Computed values

an extra Y atom in amorphous SiOCN with 11% H, mean over cells' lowest sites; r²SCAN+rVV10 on r²SCAN geometries (remark: not checked against measurements; the glass is a bond-switching model); transition level above valence band (+3/+1): 0.97 eV
rhombohedral AlLaO3, V_O, total magnetic moment 0 μB for q = +2 and 1 μB for q = +1; DFT (r2SCAN) (remark: this method missed its lab check); transition level above valence band (+2/+1): 2.74 eV; transition level below conduction band (+2/+1): 1.65 eV
CuAu-I ordered In0.5Ga0.5As in P-4m2, Fe_Ga, total magnetic moment 5 μB for q = 0 and 4 μB for q = -1; DFT (r2SCAN) (remark: one charge would lose its carrier to a band; this method missed its lab check); transition level above valence band (0/-1): 0.40 eV; transition level below conduction band (0/-1): -0.10 eV
rutile O2Ti, Au_Ti, magnetic moment 1 μB in charge state 0 and 0 μB in charge state -1, metastable configuration in charge states 0 and -1; HISS (remark: one charge is never the lowest (negative U); depends on the cell's size; a lower state was found; this method missed its lab check); transition level above valence band (0/-1): 1.88 eV; transition level below conduction band (0/-1): 2.28 eV
HfZrO4 in P-1, Ag on Zr's site, an ordered alloy; DD-RSH-CAM (remark: less sure for a partly filled d or f shell); transition level above valence band (+1/-1): 2.04 eV; transition level below conduction band (+1/-1): 4.48 eV; transition level above valence band (-1/-2): 2.40 eV; transition level below conduction band (-1/-2): 4.12 eV; transition level above valence band (-2/-3): 3.45 eV; transition level below conduction band (-2/-3): 3.08 eV
single Ir impurity atom in glassy SiOₓ with x = 1.5, lowest-energy site per supercell, averaged over supercells; PBEsol on r²SCAN geometries (remark: not checked against measurements; the glass is a bond-switching model; inside a band); transition level above valence band (+3/+1): -1.02 eV
ordered In0.125Al0.875N in Cm, Re_Al, chemically ordered alloy, 4b site, 4 N neighbors, mean bond length 1.90 Å; r²SCAN with HSE06 band edges (remark: spin-orbit coupling matters here, and is left out; less sure for a partly filled d or f shell; an unsure finite-size correction; the host's gap may be too narrow); transition level above valence band (+3/+2): 0.75 eV; transition level below conduction band (+3/+2): 3.78 eV
4H-CSi, O_i-Mg_Si complex, most favourable atomic arrangement for each defect charge; DFT (r2SCAN) (remark: not checked against measurements); transition level above valence band (-1/-2): 2.00 eV; pressure coefficient of the transition level's height above the valence band (-1/-2): 4 meV/GPa; pressure coefficient of the transition level's depth below the conduction band (-1/-2): -2 meV/GPa
MgO (magnesium oxide) in Fm-3m, V_Mg, total magnetic moment 2 μB for q = 0 and 1 μB for q = -1; hybrid DFT (HSE06); transition level above valence band (0/-1): 0.76 eV; transition level below conduction band (0/-1): 5.78 eV
wurtzite OZn, V_Zn-Cu_Zn complex, total magnetic moment 4 μB for q = +1 and 3 μB for q = 0; HISS (remark: the spin is unsure; this method missed its lab check); transition level above valence band (+1/0): 0.88 eV; transition level below conduction band (+1/0): 2.58 eV
2H-MoS2 in P6_3/mmc, Ni_Mo; DD-RSH-CAM (remark: less sure for a partly filled d or f shell; a charge may not be stable; a lower state may be missing; this method missed its lab check); transition level above valence band (-1/-2): 1.08 eV; transition level below conduction band (-1/-2): 0.29 eV
cubic AsGa, Ir_Ga, most favourable atomic arrangement for each defect charge; DD-r²SCAN (remark: the spin is unsure); transition level above valence band (0/-1): 0.83 eV; pressure coefficient of the transition level's height above the valence band (0/-1): 8 meV/GPa; pressure coefficient of the transition level's depth below the conduction band (0/-1): 105 meV/GPa
CuAu-I Ga0.5Al0.5As, Rh_Al, ordered alloy; hybrid DFT (HSE06) (remark: less sure for a partly filled d or f shell; a charge may not be stable); transition level above valence band (+2/+1): 0.14 eV; transition level below conduction band (+2/+1): 1.71 eV; transition level above valence band (-1/-2): 1.76 eV; transition level below conduction band (-1/-2): 0.09 eV
Al7BN8 in Cm, Ni_B, ordered alloy; DD-RSH-CAM (remark: less sure for a partly filled d or f shell; a charge may not be stable; this method missed its lab check); transition level above valence band (+3/0): 0.28 eV; transition level below conduction band (+3/0): 5.61 eV; transition level above valence band (-1/-2): 5.87 eV; transition level below conduction band (-1/-2): 0.03 eV
alpha-quartz GeO2 in P3121, Y on Ge's site, net spin 1 μB at charge +2 and 2 μB at charge +1; HISS (remark: it has rearranged away from the named sites; the same atoms are lower as another defect; the spin is unsure; may be a broken-symmetry spin state; this method missed its lab check); transition level above valence band (+2/+1): 1.22 eV; transition level below conduction band (+2/+1): 5.70 eV
c-BN, Cu on B's site, net spin 2 μB at charge 0 and 1 μB at charge -1, in a metastable form at charge 0; hybrid DFT (HSE06); transition level above valence band (0/-1): 1.86 eV; transition level below conduction band (0/-1): 3.93 eV
wurtzite AlN in P6_3mc, Os_Al, total magnetic moment 1 μB for q = 0 and 2 μB for q = -1; DD-r²SCAN; transition level above valence band (0/-1): 4.32 eV; transition level below conduction band (0/-1): 2.33 eV
baddeleyite (O2Zr), Ba_Zr, total magnetic moment 2 μB for q = +2 and 1 μB for q = +1; DFT (r2SCAN) (remark: the same atoms are lower as another defect; one charge would lose its carrier to a band; the host itself traps this carrier about as well; this method missed its lab check); transition level above valence band (+2/+1): -0.07 eV; transition level below conduction band (+2/+1): 4.22 eV
single Ni adatom on a free-standing 2H WS2 monolayer with 2% in-plane biaxial compression; r²SCAN+rVV10 (remark: such values missed their lab check); transition level above valence band (+1/0): -0.07 eV; transition level below conduction band (+1/0): 2.17 eV; transition level relative to the vacuum level (+1/0): -5.93 eV; transition level above valence band (0/-1): 2.39 eV; transition level below conduction band (0/-1): -0.28 eV; transition level relative to the vacuum level (0/-1): -3.48 eV
ZB InP, Mo_In, total magnetic moment 2 μB for q = +1 and 1 μB for q = 0; DFT (r2SCAN) (remark: this method missed its lab check); transition level above valence band (+1/0): 0.89 eV; transition level below conduction band (+1/0): 0.14 eV
ordered In0.5Al0.5P in P-4m2, Sr_In; DD-RSH-CAM (remark: this method missed its lab check); transition level above valence band (+2/0): 0.33 eV; transition level below conduction band (+2/0): 2.05 eV; transition level above valence band (0/-1): 0.50 eV; transition level below conduction band (0/-1): 1.88 eV
interstitial Mn in a-SiN:H with 20 at.% H, lowest-energy site per supercell, averaged over supercells; r²SCAN+rVV10 on r²SCAN geometries (remark: not checked against measurements; the glass is a bond-switching model; the guest binds to a flaw of the glass in some cells; inside a band); transition level above valence band (+3/+2): -0.54 eV
Mn interstitial in a-Si3N4, lowest-energy site per supercell, averaged over supercells; PBEsol on r²SCAN geometries (remark: not checked against measurements; a learned potential made the glass; the guest binds to a flaw of the glass in some cells; this method may prefer other sites); transition level above valence band (+2/0): 1.19 eV
monoclinic HfO2 in P21/c, S on O's site next to interstitial H, in its lowest form at each charge; DFT (r2SCAN) (remark: not checked against measurements); transition level above valence band (+1/-1): 3.25 eV; pressure coefficient of the transition level's height above the valence band (+1/-1): 10 meV/GPa; pressure coefficient of the transition level's depth below the conduction band (+1/-1): -5 meV/GPa
alpha-Ga2O3 in R-3c, Li on Ga's site; hybrid DFT (HSE06) (remark: the host's gap may be too narrow); transition level above valence band (+3/0): 0.70 eV; transition level below conduction band (+3/0): 3.94 eV; transition level above valence band (0/-2): 1.45 eV; transition level below conduction band (0/-2): 3.19 eV
an extra Rh atom in amorphous LaAlO3, mean over cells' lowest sites; DD-PBE0 on r²SCAN geometries (remark: not checked against measurements; a learned potential made the glass); transition level above valence band (+3/+2): 2.06 eV; transition level above valence band (+2/+1): 2.84 eV; transition level above valence band (+1/-1): 4.12 eV
α-Al2O3 in R-3c, W on Al's site, net spin 2 μB at charge -1 and 1 μB at charge -2; DD-r²SCAN (remark: one charge is never the lowest (negative U); a lower state was found); transition level above valence band (-1/-2): 9.41 eV; transition level below conduction band (-1/-2): 0.74 eV
β-N4Si3, Ti_Si-P_Si complex, most favourable atomic arrangement for each defect charge; hybrid DFT (HSE06) (remark: not checked against measurements); transition level above valence band (0/-2): 4.39 eV; pressure coefficient of the transition level's height above the valence band (0/-2): 17 meV/GPa; pressure coefficient of the transition level's depth below the conduction band (0/-2): -3 meV/GPa
ordered ZnSe0.25S0.75 in P-43m, Mo_i, ordered alloy; G₀W₀@r²SCAN + r²SCAN relaxation energies (remark: a lower state may be missing; less sure for a partly filled d or f shell; the host's gap may be too narrow; not converged with the cell's size; not checked against measurements); transition level above valence band (+1/0): 2.73 eV
Pb2ZrTiO6 in R3m, Pd on Ti's site; hybrid DFT (HSE06) (remark: less sure for a partly filled d or f shell; the host's gap is unsure); transition level above valence band (-2/-4): 2.44 eV; transition level below conduction band (-2/-4): 1.48 eV
zinc-blende AlSb, Pd_Al; G₀W₀@r²SCAN + r²SCAN+rVV10 relaxation energies (remark: spin-orbit coupling matters here, and is left out; less sure for a partly filled d or f shell; a charge may not be stable; not converged with the cell's size; not checked against measurements); transition level above valence band (-2/-3): 1.80 eV
2H-MoTe2 in P63/mmc, interstitial Ru; hybrid DFT (HSE06) (remark: a lower state may be missing; less sure for a partly filled d or f shell; this method missed its lab check); transition level above valence band (+1/0): 0.37 eV; transition level below conduction band (+1/0): 0.84 eV; transition level above valence band (0/-1): 0.80 eV; transition level below conduction band (0/-1): 0.41 eV